Simulation summary

ωB97M-V//ωB97X-D3(BJ) gives the breakup of free MoH(CO)2⁺ into the CO⁺ fragment ion and its neutral partner MoH(CO) (remark: not checked against measurements; a ground state's spin is unsure) a dissociation energy at 0 K of 8.45 eV. RPBE//rev-vdW-DF2 predicts that cyclo[CH2CH2CHCHCH] adsorbed on Si-terminated C49-TiSi2(021) (axes a < c < b) (remark: the same calculation in rev-vdW-DF2 missed its lab check) has a formation energy (against CH4(g) and H2(g)) of 5.94 eV. optB88-vdW//rev-vdW-DF2 predicts that adsorbed SiHN(CH3)2 on Co/Si-terminated CoSi2(110) (remark: the same calculation in rev-vdW-DF2 missed its lab check) has a formation energy (against CH4(g), NH3(g), SiH4(g) and H2(g)) of 0.48 eV. HSE predicts that an O vacancy holding two H (charge +1; as two H on metals; the missing O was bonded to 3 In and 1 Zn; nearest metals Zn at 1.7 Å, In at 2.3 Å, In at 2.3 Å, In at 2.5 Å and Zn at 3.0 Å) in am-InGaZnO4 (remark: not checked against measurements; a learned potential made the glass; the structure isn't a minimum in HSE06) has an energy relative to the mean of the two neighbouring charge states (positive if this form is never stable) of 2.37 eV. PBE0-D3(BJ)//ωB97X-D3(BJ) predicts that the gas-phase dissociative ionization e⁻ + SiMe2I → SiMeI + CH3⁺ + 2 e⁻ (remark: not checked against measurements) has a thermochemical threshold energy at 0 K of 12.54 eV. r²SCAN+rVV10 gives the etch step (*Ge)(*Si)(*SiH)SiF + HF(g) → (*Ge)(*SiH)SiF2 + *SiH (HF breaking the Si-Si back bond; Ge in place of one of the site's Si neighbours) on Si(100)-(2×1), with one H on each dimer atom (1.18 nm² cell) (remark: not checked against measurements) an adsorption energy before reaction (negative if bound) of -0.38 eV and a reaction energy (from the separated reactants to the product) of -0.90 eV. RPBE//r²SCAN+rVV10 predicts that the reaction iPrOH → OiPr* + H* (by O-H scission, with the H going to the surface's N; iPrOH = isopropanol) on clean TiN(100) surface (1.16 nm² cell) (remark: not checked against measurements; its electronic state is in doubt) has a reaction energy (from the separated reactants to the adsorbed products) of 0.15 eV. ωB97M-V//r²SCAN+rVV10 predicts that the reaction C5H7O2* + H* → Hacac at a full inhibitor layer of acetylacetone (enol) (bound by Hacac + OH* → C5H7O2* + H2O; 3.0 per nm²) on hydroxylated monoclinic ZrO2 (-111) surface with a bridging OH density of 4.5 nm⁻² (1.33 nm² cell) (remark: r2SCAN+rVV10 missed its lab check on layers' densities and losses) has a reaction energy (to the separated products) of 2.67 eV. harmonic transition-state theory on r²SCAN+rVV10//rev-vdW-DF2 predicts that the reaction CCHC* → CHC* + C* on Si-terminated HfSi(210) (axes b < c < a) (remark: the same calculation in rev-vdW-DF2 missed its lab check on barriers) has a log10 of the forward rate constant in s⁻¹ (200 °C) of -8.4, a log10 of the forward rate constant in s⁻¹ (300 °C) of -4.6 and a log10 of the forward rate constant in s⁻¹ (400 °C) of -1.9. B2GP-PLYP-D3(BJ)//ωB97X-D3(BJ) predicts that gaseous Mo(iPrCp)H2⁻ (quintet, anion of: dihydrido(isopropylcyclopentadienyl)molybdenum) (remark: the singlet is spin-contaminated, so the true gap may differ much; a ground state's spin is unsure) has an electronic energy of the singlet relative to the quintet of 0.18 eV. ωB97M(2)//PBE0-D3(BJ) predicts that the gas-phase reaction SbBr3 + H2O → SbBr2(OH) + HBr (remark: not checked against measurements) has a reaction enthalpy at 298 K of 49.5 kJ/mol. PBE0-D3(BJ)//ωB97X-D3(BJ) predicts that the gas-phase ion-pair formation e⁻ + S(OH) → S⁺ + OH⁻ + e⁻ (remark: not checked against measurements) has a thermochemical threshold energy at 0 K of 12.13 eV.